| formula | case | theory | remark | result |
|---|---|---|---|---|
| a Si dangling bond (backed by two C and one O) near the interface of SiO2 on 3C-SiC(001) | 0.8 Å into the 3C-SiC from interface 1, total charge 0, reaction: Si• + H2O → Si-OH + H | HSE06 | one path at one site in one model; the bonds that change differ from those named; a higher saddle may be missing; not checked against measurements | activation barrier in the forward direction 2.45 eV |
| wurtzite AlN with Ga on 4.17% of the cation sites and La on 4.17% of the cation sites | stress-free, one quasi-random Al44Ga2La2N48 cell, uniform polarization reversal through the layered hexagonal structure | LDA | not checked against measurements | ferroelectric switching energy barrier 236.0 meV per formula unit; energy difference between the reversed and initial states at fixed dopant positions 1.1 meV per formula unit; P_sp (half the switching charge along c) 132.5 μC cm⁻² |